Calculated properties

r2SCAN+rVV10 run on ordered ScMg0.5Hg0.5 (Fm-3m, No. 225), (100) face finished: surface energy γ = 1.39 J m-2
r2SCAN run on NaSrTa2O6F (Imma), (031) surface finished: surface energy γ = 1.35 J m-2
r2SCAN run on Zr3SiC (Cmcm) finished: V/N = 17.3 A^3/atom
r2SCAN run on BaCuScS3 (Cmcm) finished: bulk modulus K = 65 GPa